Calculated properties

HSE predicts that a Nb–La defect pair (Nb<sub>Hf</sub>–La<sub>Hf</sub>) in monoclinic hafnium dioxide (charge -1, spin 1/2, about C1 symmetry, nucleus: Nb with 7 O at 1.97 to 2.27 Å, part of the defect and with the most spin) (remark: transition-metal guests' couplings missed their lab check; much of the isotropic part may be the PAW potential's error; the PAW potential put a test molecule's isotropic part far off; the orbital term is left out, and may be large) has a ⁹³Nb Fermi contact hyperfine coupling a<sub>iso</sub> of -257 MHz.
r2SCAN on HSE06 geometries gives Nb incorporated on the Si sublattice in zinc blende Si<sub>0.5</sub>Ge<sub>0.5</sub> (an ordered alloy, charge -1, spin 1, about Td symmetry, nucleus: Nb with 4 Ge at 2.53 Å, part of the defect and with the most spin) (remark: transition-metal guests' couplings missed their lab check; much of the isotropic part may be the PAW potential's error; the PAW potential put a test molecule's isotropic part far off; the orbital term is left out, and may be large; in a test radical the isotropic part was over 25% off the all-electron value) a ⁹³Nb Fermi contact hyperfine coupling a<sub>iso</sub> of -4.18 MHz.
DD-PBE0 on HSE06 geometries gives Nb incorporated on the Si sublattice in 4H-silicon carbide (space group P6<sub>3</sub>mc) (4H polytype, charge -1, spin 1, on the quasi-cubic site of Si, about C3v symmetry, nucleus: Nb with 5 C at 2.08 to 2.78 Å, part of the defect and with the most spin) (remark: transition-metal guests' couplings missed their lab check; much of the isotropic part may be the PAW potential's error; the PAW potential put a test molecule's isotropic part far off; the orbital term is left out, and may be large) a ⁹³Nb Fermi contact hyperfine coupling a<sub>iso</sub> of -112 MHz.